Calculations on the (001) surface plane of chromium nickel phosphide CrNiP in Pnma, orthorhombic (6.7 Å thick) with DFT-HSE06 (remark: not the ground state; doubtful) yield a workfunction of 4.32 eV. With DFT-r2SCAN, we obtain for L12 TaCo3 (311) (6.5 Å thick) a workfunction of 4.35 eV. With DFT-PBEsol, we obtain for the (11-20) surface of La2PdAgGe2 in P-6m2 (8.8 Å film) a workfunction of 3.91 eV. With DFT-r2SCAN, we obtain for L12 VIr3 (311) (6.9 Å thick) a workfunction of 4.78 eV. Calculations on the (10-11) surface plane of copper antimonide Cu2Sb3 in R-3c, rhombohedral (11.2 Å thick) with DFT-PBEsol yield a workfunction of 4.44 eV. With DFT-HSE06, we obtain for intermetallic Fe5Co3PdNi (110) in P4mm, tetragonal (5.7 Å thick) a workfunction of 4.76 eV. Calculations on the (010) surface plane of plutonium osmium boride PuOsB4 in Cmmm, orthorhombic (9.4 Å thick) with DFT-HSE06 (remark: not the ground state) yield a workfunction of 3.15 eV. Calculations on intermetallic Pt5Al (10-10) in P-62m, hexagonal (16.6 Å thick) with DFT-HSE06 yield a workfunction of 5.25 eV. With DFT-PBEsol, we obtain for the (100) surface of Pt2NiZn in I4/mmm (7.8 Å film) a workfunction of 5.18 eV. Calculations on a (110) film of MgCu5 (about 10 Å thick ({311} on the underlying cubic axes), with Ag for the outermost Cu) with SOGGA yield a workfunction of 4.30 eV. Calculations on the (110) surface of Pt2Pd in I4/mmm (9.8 Å film) with DFT-r2SCAN yield a workfunction of 5.47 eV. Calculations on B2 FeSi (110) (17.4 Å thick) with rMS-RPBEl yield a workfunction of 4.83 eV. Calculations on the (110) surface of Fr3Bi in Fm-3m (9.9 Å film) with r2SCAN+SOC yield a workfunction of 2.16 eV. With DFT-HSE06, we obtain for intermetallic Rh8Sn (001) in I4/mmm, tetragonal (7.7 Å thick) a workfunction of 5.06 eV. Calculations on the (001) surface plane of hafnium cobalt silicide HfCoSi2 in Cmcm, orthorhombic (7.8 Å thick) with DFT-HSE06 (remark: doubtful) yield a workfunction of 4.41 eV. Calculations on the (10-10) surface of Pt2Si3 in P63/mmc (6.8 Å film) with DFT-PBEsol yield a workfunction of 4.85 eV. With r2SCAN+rVV10, we obtain for the (001) surface of RuRhTe4 in P21/c (12.8 Å film) a workfunction of 4.61 eV. Calculations on intermetallic MgY3Ir3Zn2 (010) in Amm2, orthorhombic (12.2 Å thick) with DFT-r2SCAN yield a workfunction of 2.95 eV. Calculations on marcasite-type OsTe2 (100) (10.5 Å thick) with HISS yield a workfunction of 4.71 eV. Calculations on the (100) surface of CSi7 in C2/m (7.5 Å film) with DFT-HSE06 yield a workfunction of 4.98 eV. With DFT-HSE06, we obtain for the (100) surface of Zr2PdZn2 in P4/mbm (10.0 Å film) a workfunction of 3.38 eV. With DFT-r2SCAN, we obtain for the (100) surface plane of barium gold indium silicide BaAuIn2Si in I4mm, tetragonal (4.6 Å thick) a workfunction of 3.61 eV. With DFT-PBEsol, we obtain for the (110) surface of MgLaCuZn in F-43m (9.7 Å film) a workfunction of 2.98 eV. Calculations on the (100) surface of NbSe4 in P4/mcc (17.6 Å film) with DFT-r2SCAN yield a workfunction of 5.49 eV.